formula	symmetry	case	theory	remark	result
BeCd3Zn6S10	Pm	-	HSE	-	volumetric mass density 4.213 g/cm³; average distance from each atom to its closest neighbor 2.332 Å; cell length a 6.756 Å; unit-cell parameter b 3.871 Å; length of lattice vector c 16.11 Å; cell angle beta (conventional cell) 97.84 °
Fe3Co3Ni	I4mm	-	PBEsol+DMFT	-	max. long-lived d moment (PM state) 2.091 μ_B; maximum equal-time d-shell moment 2.531 μ_B
CuZrP2	P4/nmm	-	SCAN	doubtful: it includes the strain energy of another functional's geometry	formation energy from the elements -0.85 eV atom⁻¹
Sb2STe2	P2/m	+1% strain applied along the [010] axis	r2SCAN+D3(BJ)	-	E_onset (α = 10 μm⁻¹) 0.945 eV; reflectance R at λ = 589 nm 62.18 %; refractive index at 589 nm 5.148; optical constant k at λ = 589 nm 4.080; refractive index at 193 nm 0.971; optical constant k at λ = 193 nm 1.521
Ba2IrAu	R3m	biaxially strained by -2.4% in the (0001) plane	SevenNet-l3i5 (machine-learned potential)	-	E_strain 18.97 meV per atom; direction-averaged in-plane stress σip (positive for tension) -3.525 GPa
TaTi4S7Se3	P3m1	-	r2SCAN+D3(BJ)	-	atomic volume 19.9 Å³ per atom
Y3CuO6	P-1	-	TPSSh	-	calculated band gap 1.72 eV
SrH2S2	P-3m1	-	rVV10	-	G_Hill 7.77 GPa; isotropic Young's modulus in the Voigt–Reuss–Hill (VRH) scheme 20.46 GPa; elastic stiffness coefficient c11 37.30 GPa; elastic stiffness coefficient c12 21.28 GPa; elastic stiffness coefficient c13 10.26 GPa
GeGaF5	C2/c	-	GGA-PBEsol	-	E_onset (α = 10 μm⁻¹) 4.369 eV; reflectance R at λ = 589 nm 7.280 %; refractive index at 589 nm 1.739; optical constant k at λ = 589 nm 0.000; refractive index at 193 nm 1.959; optical constant k at λ = 193 nm 0.478
C6H6O4	P21	P = 4 GPa	r2SCAN+D3(BJ)	-	hole effective mass mh* harmonically averaged over directions 2.419 m0
Sc2RuAu	Fm-3m	-	optB86b-vdW	-	DOS within ~0.2 eV of EF 0.569 states/eV per atom; mean Fermi speed 5.734 10⁵ m/s; G_Hill 34.10 GPa; isotropic Young's modulus in the Voigt–Reuss–Hill (VRH) scheme 94.40 GPa; elastic stiffness coefficient c11 158.1 GPa; elastic stiffness coefficient c12 124.6 GPa
Y2Co4Si3P	P4mm	FM	GGA-PBEsol	-	DOS within ~0.2 eV of EF 0.626 states/eV per atom; spin polarization near EF 15.67 %; maximum spin magnetic moment on a single atom 0.319 μ_B
NbAg3	P4/nmm	-	WC	-	reflectance R at λ = 589 nm 67.34 %; refractive index at 589 nm 2.082; optical constant k at λ = 589 nm 4.001; refractive index at 193 nm 0.978; optical constant k at λ = 193 nm 1.657
MnPdNiGa	I-4m2	-	TASK	-	DOS within ~0.2 eV of EF 0.340 states/eV per atom; mean Fermi speed 6.471 10⁵ m/s; spin polarization near EF -5.69 %; maximum spin magnetic moment on a single atom 4.025 μ_B
C17H10N5O8Se4	P-1	-	HSE06+D3(BJ)	doubtful	me* 6.35 m0
La2Mo2C3	C2/m	-	GGA-PBEsol	-	formation energy from the elements -0.20 eV atom⁻¹